{"formula": "Ga₂InPAs₂", "sg": "P3m1, no. 156", "case": "uniaxial strain ∥ [1-100]: -3.6%", "xc": "PBE", "energy relative to the unstrained structure [meV atom⁻¹]": 8.990, "tension-positive uniaxial stress [GPa]": -3.281}
{"formula": "In₇Cu₄Sb", "sg": "R3m, no. 160", "xc": "SevenNet-0 (machine-learned potential)", "remark": "without LO-TO splitting", "highest optical phonon frequency at Γ [cm-1]": 137}
{"formula": "ZnCa₅O₆", "sg": "P-6m2, no. 187", "xc": "optB88-vdW", "mh* (harmonic average over directions) [m_e]": 3.933}
{"formula": "NbLaO₄", "sg": "Cmmm, no. 65", "xc": "PBE", "remark": "doubtful: it includes the strain energy of another functional's geometry", "ΔHf [eV atom⁻¹]": -2.83}
{"formula": "Sn₃Cu₂Ag₁₀Sb", "sg": "Pm, no. 6", "case": "uniaxial strain ∥ [010]: -1.6%", "xc": "MACE-MPA-0 (machine-learned potential)", "cell volume per atom [A^3/atom]": 18.7}
{"formula": "NiFe₂NO", "sg": "I4mm, no. 107", "xc": "SevenNet-0 (machine-learned potential)", "cell volume per atom [A^3/atom]": 9.6}
{"formula": "SSeI₄", "sg": "Cmmm, no. 65", "case": "at 1 GPa", "xc": "PBE0@PBE", "theoretical band gap [eV]": 1.87}
{"formula": "Pd₂MnBa", "sg": "P4/mmm, no. 123", "xc": "PBE", "remark": "doubtful: it includes the strain energy of another functional's geometry", "ΔHf [eV atom⁻¹]": -0.11}